Computed values

* As2Cd in #98, (110)-plane biaxial strain: -1%: r2SCAN+D3(BJ) median photon energy hν for optical transitions 3.398 eV
* Bi5Hg2Pb in #8: PET-OMat-S (machine-learned potential) (remark: doubtful: it relaxed to a cell whose proportions differ from the given one's by over 8%) volume per atom 32 Å³ per atom
* Ba2IKO6 in #148, uniaxial strain ∥ [11-20]: +0.8%: hybrid DFT (HSE06) (remark: doubtful: the cells may differ in a second way, such as a distortion that only some of them made, so their differences needn't come from the stated change) computed direct band gap 5.160 eV, E_strained − E_unstrained -0.202 meV atom⁻¹, uniaxial stress (+ tensile, − compressive) 0.305 GPa
* HfTa2Ge2 in P4/mbm, -2% uniaxial strain along [110]: DFT (r2SCAN) cell parameter a 6.896 angstrom, cell parameter along the c axis 3.561 angstrom, ρ 13.45 g cm⁻³, average distance from each atom to its closest neighbor 2.618 angstrom, shortest Ta–neighbor distance in the first coordination shell 2.631 angstrom, maximum distance from Ta to its first-shell neighbors 2.744 angstrom
* LiMgFeO3 in Imm2: rigid-ion Morse (force field) shear modulus (VRH average) 108.6 GPa, Young's modulus (Voigt–Reuss–Hill average) 272.0 GPa, Poisson's ratio (Voigt–Reuss–Hill average) 0.252, longitudinal acoustic velocity (polycrystalline average) 8.781 km s⁻¹, polycrystalline transverse sound velocity 5.055 km s⁻¹, ΘD (elastic) 809.6 K
* Rh8Al5Ga3 in P1, P1 order with 50% unlike pairs: WC (remark: doubtful: it includes the strain energy of another functional's geometry) formation energy -0.8 eV/atom
* C6H6In2F2O4 in #2, at a pressure of 1 GPa: r2SCAN+D3(BJ) volume per atom 10 Å³ per atom
* Bi3SbSeTe5 in #160, (0001)-plane biaxial strain: +3%: PET-OMat-S+D3(BJ) (machine-learned potential) volume per atom 33 Å³ per atom
* Pd3PtSi4Zr2 in #115: PET-OMat-S (machine-learned potential) formation energy -0.8 eV/atom
* CaMoO4 in P4/nbm: MS-PBEl (remark: doubtful: it includes the strain energy of another functional's geometry) formation energy -2.4 eV/atom [measured: CaMoO4 (I41/a): formation enthalpy -1541.4 kJ/mol (single crystal, 298 K)]
* AlAu3O6 in #12, uniaxial strain ∥ [010]: +0.5%: DFT (r2SCAN) E_strained − E_unstrained 0.203 meV atom⁻¹, uniaxial stress (+ tensile, − compressive) 1.168 GPa
* Ag3Ni5Sn4Zr4 in #215: DFT (r2SCAN) cell parameter a 6.472 angstrom, ρ 8.925 g cm⁻³, average distance from each atom to its closest neighbor 2.752 angstrom